## orthorhombic In2AlN3 [Cmc21, orthorhombic], indium-site cobalt
the study of a defect (r2SCAN, against HSE06's band edges) results
defect formation enthalpy at mid-gap E_F under the growth conditions most favourable to the defect: 1.85 eV

## rhombohedral CdInPSe [R3m, rhombohedral], indium-site palladium
the study of a defect (r2SCAN+rVV10, against HSE06's band edges) results
defect formation enthalpy at mid-gap E_F under the growth conditions most favourable to the defect: 2.98 eV

## tetragonal Cd2OSe [I-42d, tetragonal], aluminum at an interstitial site
the study of a defect (r2SCAN, against HSE06's band edges) results
defect formation enthalpy at mid-gap E_F under the growth conditions most favourable to the defect: 1.02 eV
energy to form the interstitial from its elemental reservoir at a mid-gap Fermi level: -3.52 eV

## orthorhombic Tl5Nb2S4Cl9 [Immm, orthorhombic], hydrogen at an interstitial site
the study of a defect (r2SCAN+rVV10, against HSE06's band edges) results
defect formation enthalpy at mid-gap E_F under the growth conditions most favourable to the defect: 1.05 eV

## open-framework silicon (Si24) [Cmcm, orthorhombic], substitutional phosphorus
the study of a defect (r2SCAN, against HSE06's band edges) results
defect formation enthalpy at mid-gap E_F under the growth conditions most favourable to the defect: 0.23 eV
mid-gap defect formation energy minimised over sites and allowed chemical potentials: 0.23 eV

## orthorhombic HoSeBr [Pmmn, orthorhombic], phosphorus at an interstitial site
the study of a defect (r2SCAN+rVV10, against HSE06's band edges, with one trapped carrier's self-interaction removed) results
defect formation enthalpy at mid-gap E_F under the growth conditions most favourable to the defect: 2.51 eV
energy to form the interstitial from its elemental reservoir at a mid-gap Fermi level: 2.51 eV

## rhombohedral In6MoO12 [R-3, rhombohedral], indium-site calcium
the study of a defect (r2SCAN, against HSE06's band edges) results
defect formation enthalpy at mid-gap E_F under the growth conditions most favourable to the defect: 2.05 eV

## antifluorite magnesium silicide, nickel at an interstitial site
the study of a defect (r2SCAN, against HSE06's band edges) results
defect formation enthalpy at mid-gap E_F under the growth conditions most favourable to the defect: 1.96 eV
energy to form the interstitial from its elemental reservoir at a mid-gap Fermi level: 1.20 eV

## c-indium oxide, silver at an interstitial site
the study of a defect (r2SCAN, against HSE06's band edges) results
defect formation enthalpy at mid-gap E_F under the growth conditions most favourable to the defect: 2.31 eV
energy to form the interstitial from its elemental reservoir at a mid-gap Fermi level: 2.31 eV

## monoclinic Ca2AgTaO6 [P21/m, monoclinic], tantalum-site ruthenium
the study of a defect (r2SCAN, against HSE06's band edges) results
defect formation enthalpy at mid-gap E_F under the growth conditions most favourable to the defect: -0.54 eV

## triclinic ordered Ge0.1875Si0.8125 [P1, triclinic], silicon-site silver
the study of a defect (r2SCAN, against HSE06's band edges) results
defect formation enthalpy at mid-gap E_F under the growth conditions most favourable to the defect: 2.64 eV

## cadmium tin phosphide chalcopyrite, cadmium-site sodium
the study of a defect (r2SCAN, against HSE06's band edges) results
defect formation enthalpy at mid-gap E_F under the growth conditions most favourable to the defect: 1.24 eV